Computed values

With r2SCAN meta-GGA, we obtain for an O atom (bonded to 3 Ga; 3.29 Å from the defect) at an O vacancy (charge +2; the missing O was bonded to 3 Ga; nearest metals Ga at 2.1 Å, Ga at 2.1 Å, Ga at 2.2 Å, Ga at 3.1 Å and Ga at 3.1 Å) in Ga₂O₃ in the amorphous phase (remark: such values missed their lab check; a learned potential made the glass) a nuclear quadrupole coupling constant C_Q of ¹⁷O of 6.30 MHz and an asymmetry parameter of the nuclear quadrupole interaction of 0.29. With r2SCAN meta-GGA, we obtain for an O atom (bonded to 1 In and 2 Ga at 1.82 to 2.10 Å) (the 3rd highest in coupling of 3 such) in amorphous In-Ga-Zn oxide (In:Ga:Zn = 1:2:1) (defect-free, quenched sample 5) (remark: such values missed their lab check; a learned potential made the glass) a nuclear quadrupole coupling constant C_Q of ¹⁷O of 3.90 MHz and an asymmetry parameter of the nuclear quadrupole interaction of 0.66. Calculations on an O atom (bonded to 3 In and 1 Zn at 1.96 to 2.59 Å) in amorphous InZnO_x (In/Zn = 1/2) (defect-free, quenched sample 4) with r2SCAN meta-GGA (remark: such values missed their lab check; a learned potential made the glass) yield a nuclear quadrupole coupling constant C_Q of ¹⁷O of 2.40 MHz and an asymmetry parameter of the nuclear quadrupole interaction of 0.75. With r2SCAN meta-GGA, we obtain for an O atom (bonded to 4 In; 3.96 Å from the defect) at interstitial H (charge -1; as a hydroxyl; nearest metals In at 2.6 Å, In at 2.7 Å, In at 2.7 Å, In at 2.7 Å and In at 2.7 Å) in amorphous InGaZnO_x (In/Ga/Zn molar ratio 4/1/1) (remark: such values missed their lab check; a learned potential made the glass; the structure isn't a minimum in HSE06; it may ionize in a larger cell; metals trap two of the electrons, and in HSE06 such forms are almost never as stable as charge +1; the sign means little, as η is near 1) a nuclear quadrupole coupling constant C_Q of ¹⁷O of 2.87 MHz and an asymmetry parameter of the nuclear quadrupole interaction of 0.92. With r2SCAN meta-GGA, we obtain for an O atom (bonded to 1 In and 2 Ga; 2.99 Å from the defect) at an O vacancy (charge 0; the missing O was bonded to 3 Ga and 1 Zn; nearest metals Ga at 1.4 Å, Ga at 1.8 Å, Ga at 2.4 Å, Zn at 2.5 Å and Ga at 3.7 Å) in amorphous In-Ga-Zn oxide (In:Ga:Zn = 1:4:1) (remark: such values missed their lab check; a learned potential made the glass) a nuclear quadrupole coupling constant C_Q of ¹⁷O of 5.49 MHz and an asymmetry parameter of the nuclear quadrupole interaction of 0.21. With LAK on r²SCAN geometries, we obtain for an O atom (bonded to 3 In and 1 Ga; 3.92 Å from the defect) at an O vacancy with one H 3.6 Å away (charge -1; as H on metal; the missing O was bonded to 3 In; the metals nearest to the vacant site are Ga at 1.7 Å, In at 1.7 Å, In at 2.3 Å, In at 3.1 Å and In at 3.1 Å) in amorphous InGaZnO_x (In/Ga/Zn molar ratio 3/1/1) (remark: such values missed their lab check; a learned potential made the glass; it may ionize in a larger cell; metals trap two of the electrons, and in HSE06 such forms are almost never as stable as charge +1) a nuclear quadrupole coupling constant C_Q of ¹⁷O of 1.71 MHz. Calculations on an O atom (bonded to 2 In and 1 Ga; 3.49 Å from the defect) at an O vacancy with one H 3.5 Å away (charge -1; as H on metal; the missing O was bonded to 3 In and 1 Ga; the metals nearest to the vacant site are In at 1.6 Å, In at 1.8 Å, In at 2.2 Å, Zn at 3.5 Å and Ga at 3.6 Å) in InGaZnO₄ in the amorphous phase with HSE06 on r²SCAN geometries (remark: such values missed their lab check; a learned potential made the glass; metals trap two of the electrons, and in HSE06 such forms are almost never as stable as charge +1) yield a nuclear quadrupole coupling constant C_Q of ¹⁷O of 5.39 MHz. With LAK on r²SCAN geometries, we obtain for an O atom (bonded to 2 Ga and 2 Zn; to 2 Ga and 1 Zn without the defect; 2.68 Å from the defect) at an O vacancy holding two H (charge +2; as one H on metal and a hydroxyl; the missing O was bonded to 2 Ga and 1 Zn; nearest metals Zn at 1.7 Å, Ga at 1.8 Å, Ga at 3.0 Å, Ga at 3.1 Å and Ga at 3.6 Å) in amorphous GaZnO_x (Ga/Zn = 1/1) (remark: such values missed their lab check; a learned potential made the glass; includes a lasting rearrangement of the glass) a nuclear quadrupole coupling constant C_Q of ¹⁷O of 2.52 MHz. With LAK on r²SCAN geometries, we obtain for an O atom (bonded to 1 In and 2 Ga; to 2 In and 1 Ga without the defect; 3.57 Å from the defect) at an O vacancy (charge +2; the missing O was bonded to 1 In and 2 Ga; nearest metals In at 1.9 Å, Ga at 2.5 Å, Ga at 2.6 Å, Ga at 3.0 Å and Ga at 3.3 Å) in amorphous InGaZnO_x (In/Ga/Zn molar ratio 2/3/1) (remark: such values missed their lab check; a learned potential made the glass) a nuclear quadrupole coupling constant C_Q of ¹⁷O of 5.58 MHz. Calculations on an O atom (bonded to 2 In and 1 Ga; 3.24 Å from the defect) at interstitial H (charge -1; as H on metal; nearest metals In at 1.8 Å, In at 2.0 Å, Zn at 2.4 Å, Zn at 2.7 Å and In at 3.2 Å) in amorphous In-Ga-Zn oxide (In:Ga:Zn = 2:1:2) with HSE06 on r²SCAN geometries (remark: such values missed their lab check; a learned potential made the glass; usually not the lowest form at this charge) yield a nuclear quadrupole coupling constant C_Q of ¹⁷O of 5.58 MHz. With r2SCAN meta-GGA, we obtain for an O atom (bonded to 1 In and 3 Zn; 3.49 Å from the defect) at interstitial H (charge -1; as a hydroxyl; nearest metals Zn at 2.4 Å, Zn at 2.4 Å, Zn at 2.7 Å, Zn at 2.7 Å and Zn at 3.0 Å) in amorphous In-Zn oxide (In:Zn = 1:5) (remark: such values missed their lab check; a learned potential made the glass; it may ionize in a larger cell; metals trap two of the electrons, and in HSE06 such forms are almost never as stable as charge +1; includes a lasting rearrangement of the glass) a nuclear quadrupole coupling constant C_Q of ¹⁷O of -2.61 MHz and an asymmetry parameter of the nuclear quadrupole interaction of 0.43. With HSE06 on r²SCAN geometries, we obtain for an O atom (bonded to 3 In and 1 Zn; 3.15 Å from the defect) at an O vacancy (charge +2; the missing O was bonded to 1 In and 2 Zn; nearest metals In at 2.2 Å, Zn at 2.3 Å, Zn at 2.5 Å, In at 3.2 Å and In at 3.7 Å) in amorphous InZnO_x (In/Zn = 5/1) (remark: such values missed their lab check; a learned potential made the glass) a nuclear quadrupole coupling constant C_Q of ¹⁷O of 1.72 MHz. With LAK on r²SCAN geometries, we obtain for an O atom (of a hydroxyl; neighbours In at 2.16 Å (which has 5 O), In at 2.29 Å (6 O), In at 2.46 Å (6 O); H at 0.972 Å; 0.97 Å from the defect) at interstitial H (charge +1; as a hydroxyl; nearest metals In at 2.7 Å, In at 2.7 Å, In at 2.7 Å, In at 3.2 Å and In at 3.2 Å) in amorphous In-Ga-Zn oxide (In:Ga:Zn = 10:1:1) (remark: such values missed their lab check; a learned potential made the glass; the structure isn't a minimum in HSE06) a nuclear quadrupole coupling constant C_Q of ¹⁷O of -6.76 MHz and an asymmetry parameter of the nuclear quadrupole interaction of 0.10. With HSE06 on r²SCAN geometries, we obtain for an O atom (bonded to 2 In and 2 Zn at 1.90 to 2.20 Å) in amorphous In-Ga-Zn oxide (In:Ga:Zn = 1:1:2) (defect-free, quenched sample 7) (remark: such values missed their lab check; a learned potential made the glass) a nuclear quadrupole coupling constant C_Q of ¹⁷O of -1.80 MHz. With LAK on r²SCAN geometries, we obtain for an O atom (bonded to 1 Ga and 2 Zn; to 1 Ga and 3 Zn without the defect; 3.21 Å from the defect) at an O vacancy (charge +2; the missing O was bonded to 3 Ga; nearest metals Ga at 2.2 Å, Ga at 2.3 Å, Ga at 2.4 Å, Ga at 2.9 Å and Ga at 3.3 Å) in amorphous GaZnO_x (Ga/Zn = 5/1) (remark: such values missed their lab check; a learned potential made the glass) a nuclear quadrupole coupling constant C_Q of ¹⁷O of -3.79 MHz. With r2SCAN meta-GGA, we obtain for an O atom (bonded to 4 In; 2.66 Å from the defect) at interstitial H (charge -1; as a hydroxyl; nearest metals In at 2.5 Å, In at 2.7 Å, In at 2.7 Å, In at 2.7 Å and In at 2.8 Å) in amorphous In-Ga oxide (In:Ga = 2:1) (remark: such values missed their lab check; a learned potential made the glass; metals trap two of the electrons, and in HSE06 such forms are almost never as stable as charge +1; includes a lasting rearrangement of the glass; the sign means little, as η is near 1) a nuclear quadrupole coupling constant C_Q of ¹⁷O of -2.40 MHz and an asymmetry parameter of the nuclear quadrupole interaction of 0.98. Calculations on an O atom (bonded to 1 In, 1 Ga and 1 Zn; 3.68 Å from the defect) at interstitial H (charge +1; as a hydroxyl; nearest metals Ga at 2.4 Å, In at 2.6 Å, Ga at 2.7 Å, Zn at 2.9 Å and Ga at 3.2 Å) in amorphous InGaZnO_x (In/Ga/Zn molar ratio 1/3/2) with r2SCAN meta-GGA (remark: such values missed their lab check; a learned potential made the glass) yield a nuclear quadrupole coupling constant C_Q of ¹⁷O of 5.82 MHz and an asymmetry parameter of the nuclear quadrupole interaction of 0.57. Calculations on an O atom (bonded to 4 Zn; 3.01 Å from the defect) at an O vacancy holding one H (charge +1; as H on metal; the missing O was bonded to 1 In and 3 Zn; nearest metals Zn at 1.8 Å, In at 2.1 Å, Zn at 2.5 Å, Zn at 2.6 Å and Zn at 2.9 Å) in amorphous InZnO_x (In/Zn = 1/3) with LAK on r²SCAN geometries (remark: such values missed their lab check; a learned potential made the glass) yield a nuclear quadrupole coupling constant C_Q of ¹⁷O of -1.68 MHz. Calculations on an O atom (bonded to 1 In and 3 Zn; 3.98 Å from the defect) at interstitial H (charge +1; as a hydroxyl; nearest metals In at 2.6 Å, In at 2.6 Å, Ga at 2.6 Å, Ga at 2.7 Å and In at 3.0 Å) in amorphous InGaZnO_x (In/Ga/Zn molar ratio 3/2/1) with LAK on r²SCAN geometries (remark: such values missed their lab check; a learned potential made the glass) yield a nuclear quadrupole coupling constant C_Q of ¹⁷O of -1.87 MHz. Calculations on an O atom (of a hydroxyl; neighbours Zn at 2.01 Å (which has 5 O), Ga at 2.06 Å (6 O); H at 0.967 Å; 0.97 Å from the defect) at interstitial H (charge -1; as a hydroxyl; nearest metals Zn at 2.5 Å, Ga at 2.5 Å, Zn at 2.5 Å, Ga at 2.7 Å and Zn at 3.0 Å) in amorphous InGaZnO_x (In/Ga/Zn molar ratio 1/3/6) with LAK on r²SCAN geometries (remark: such values missed their lab check; a learned potential made the glass; metals trap two of the electrons, and in HSE06 such forms are almost never as stable as charge +1; includes a lasting rearrangement of the glass) yield a nuclear quadrupole coupling constant C_Q of ¹⁷O of -7.08 MHz and an asymmetry parameter of the nuclear quadrupole interaction of 0.72. With HSE06 on r²SCAN geometries, we obtain for an O atom (bonded to 3 Ga; to 2 Ga without the defect; 3.86 Å from the defect) at interstitial H (charge -1; as a hydroxyl; nearest metals Ga at 2.3 Å, Ga at 2.7 Å, Ga at 2.7 Å, Ga at 2.7 Å and In at 2.8 Å) in amorphous InGaO_x (In/Ga = 1/5) (remark: such values missed their lab check; a learned potential made the glass; metals trap two of the electrons, and in HSE06 such forms are almost never as stable as charge +1; includes a lasting rearrangement of the glass) a nuclear quadrupole coupling constant C_Q of ¹⁷O of 4.93 MHz. With LAK on r²SCAN geometries, we obtain for an O atom (bonded to 3 Ga; 3.63 Å from the defect) at an O vacancy holding two H (charge +2; as one H on metal and a hydroxyl; the missing O was bonded to 4 Zn; nearest metals Zn at 1.8 Å, Zn at 1.9 Å, Zn at 2.1 Å, Zn at 2.4 Å and Zn at 3.4 Å) in amorphous GaZnO_x (Ga/Zn = 1/2) (remark: such values missed their lab check; a learned potential made the glass) a nuclear quadrupole coupling constant C_Q of ¹⁷O of 5.44 MHz. Calculations on an O atom (bonded to 4 In at 2.15 to 2.30 Å) in amorphous InZnO_x (In/Zn = 2/1) (defect-free, quenched sample 8) with r2SCAN meta-GGA (remark: such values missed their lab check; a learned potential made the glass; the sign means little, as η is near 1) yield a nuclear quadrupole coupling constant C_Q of ¹⁷O of -2.19 MHz and an asymmetry parameter of the nuclear quadrupole interaction of 0.94. Calculations on an O atom (bonded to 2 In and 1 Ga; 2.75 Å from the defect) at an O vacancy holding one H (charge +1; as H on metal; the missing O was bonded to 2 In and 1 Ga; nearest metals Ga at 1.7 Å, In at 2.2 Å, In at 2.3 Å, In at 3.6 Å and In at 3.7 Å) in amorphous InGaO_x (In/Ga = 1/1) with HSE06 on r²SCAN geometries (remark: such values missed their lab check; a learned potential made the glass) yield a nuclear quadrupole coupling constant C_Q of ¹⁷O of 6.20 MHz. Calculations on an O atom (of a hydroxyl; neighbours Ga at 2.04 Å (which has 5 O), Zn at 2.17 Å (6 O), In at 2.36 Å (5 O); H at 0.972 Å; 0.97 Å from the defect) at interstitial H (charge +1; as a hydroxyl; nearest metals Ga at 2.5 Å, In at 2.5 Å, Ga at 2.8 Å, Zn at 2.9 Å and In at 2.9 Å) in amorphous InGaZnO_x (In/Ga/Zn molar ratio 2/1/3) with LAK on r²SCAN geometries (remark: such values missed their lab check; a learned potential made the glass) yield a nuclear quadrupole coupling constant C_Q of ¹⁷O of -6.81 MHz and an asymmetry parameter of the nuclear quadrupole interaction of 0.50. With LAK on r²SCAN geometries, we obtain for an O atom (bonded to 3 Ga; 2.48 Å from the defect) at interstitial H (charge -1; as H on metal; nearest metals Ga at 1.6 Å, Ga at 2.0 Å, Ga at 2.9 Å, Ga at 3.0 Å and In at 3.1 Å) in amorphous In-Ga oxide (In:Ga = 1:2) (remark: such values missed their lab check; a learned potential made the glass; usually not the lowest form at this charge) a nuclear quadrupole coupling constant C_Q of ¹⁷O of 5.74 MHz. Calculations on an O atom (bonded to 1 In, 1 Ga and 2 Zn; 3.21 Å from the defect) at an O vacancy (charge 0; the missing O was bonded to 1 Ga and 2 Zn; nearest metals Ga at 1.5 Å, Zn at 1.7 Å, Zn at 2.2 Å, Zn at 3.1 Å and Zn at 3.2 Å) in amorphous InGaZnO_x (In/Ga/Zn molar ratio 1/1/4) with HSE06 on r²SCAN geometries (remark: such values missed their lab check; a learned potential made the glass) yield a nuclear quadrupole coupling constant C_Q of ¹⁷O of -2.07 MHz. Calculations on an O atom (bonded to 3 In at 2.07 to 2.19 Å) in amorphous InGaO_x (In/Ga = 3/1) (defect-free, quenched sample 8) with HSE06 on r²SCAN geometries (remark: such values missed their lab check; a learned potential made the glass) yield a nuclear quadrupole coupling constant C_Q of ¹⁷O of 5.11 MHz. With r2SCAN meta-GGA, we obtain for an O atom (bonded to 2 Ga and 1 Zn; 3.08 Å from the defect) at an O vacancy (charge 0; the missing O was bonded to 3 Ga; nearest metals Ga at 1.5 Å, Ga at 1.9 Å, Ga at 2.2 Å, Ga at 3.1 Å and Zn at 3.4 Å) in amorphous GaZnO_x (Ga/Zn = 2/1) (remark: such values missed their lab check; a learned potential made the glass; includes a lasting rearrangement of the glass) a nuclear quadrupole coupling constant C_Q of ¹⁷O of 5.34 MHz and an asymmetry parameter of the nuclear quadrupole interaction of 0.68. Calculations on an O atom (bonded to 3 In and 1 Ga; 3.36 Å from the defect) at interstitial H (charge -1; as a hydroxyl; nearest metals In at 2.4 Å, Ga at 2.5 Å, In at 2.8 Å, In at 2.8 Å and In at 3.2 Å) in amorphous InGaZnO_x (In/Ga/Zn molar ratio 2/1/1) with HSE06 on r²SCAN geometries (remark: such values missed their lab check; a learned potential made the glass; it may ionize in a larger cell; metals trap two of the electrons, and in HSE06 such forms are almost never as stable as charge +1; includes a lasting rearrangement of the glass) yield a nuclear quadrupole coupling constant C_Q of ¹⁷O of 2.25 MHz. Calculations on an O atom (bonded to 2 In and 3 Zn; to 1 In and 3 Zn without the defect; 3.85 Å from the defect) at interstitial H (charge +1; as a hydroxyl; nearest metals Zn at 2.5 Å, Zn at 2.5 Å, Zn at 2.5 Å, Zn at 2.6 Å and Zn at 2.8 Å) in amorphous In-Ga-Zn oxide (In:Ga:Zn = 5:1:6) with HSE06 on r²SCAN geometries (remark: such values missed their lab check; a learned potential made the glass; includes a lasting rearrangement of the glass) yield a nuclear quadrupole coupling constant C_Q of ¹⁷O of -2.21 MHz.